Simulation summary

formula	case	functional	remark	result
Si₃₀B₈O₇₂ glass (a borosilicate with cation ratio B:Si = 4:15)	reaction Si-O + HF → Si-F + H-O of one molecule with one Si-O bond, pre-reaction complex at a representative 1.63 Å Si–O bond, attacked Si coordinated by 4 O, leaving O by 2 Si at 124° to that bond	r²SCAN+rVV10	the glass is a bond-switching model	q_Bader(attacked Si) 3.25 e; Bader charge on the leaving O atom -1.63 e; Bader charge of the fluorine from the molecule -0.78 e; net atomic charge of the transferred H from Bader analysis 0.75 e
Si₅₂N₅₆H₁₆ supercell representing Si-rich amorphous SiN:H with 13 at% H	reaction Si-Si + HF → Si-F + H-Si of one molecule with one Si-Si bond, at one 2.6 Å bond picked for a low transition state, with the attacked Si bonded to 2 N and 2 Si, and the leaving Si to 1 N and 3 Si at angles of 109°, 112° and 126° to the bond, before the molecule comes	r²SCAN+rVV10	the glass is a bond-switching model	q_Bader(attacked Si) 1.58 e; Bader charge on the leaving Si atom 0.91 e